crystal & space group & case & theory & remark & specific surface energy [J/m²] \\
\hline
Sc$_4$MnCo$_6$Si & P$\bar{3}$m1, #164 & (10$\bar{1}$0) surface & r2SCAN+rVV10 & - & 2.20 \\
Li$_6$Tc$_3$N$_6$HF$_2$ & P6$_3$/mcm, #193 & (0001) surface, same facet, different termination & r²SCAN & perhaps lowered by a distortion & 0.11 \\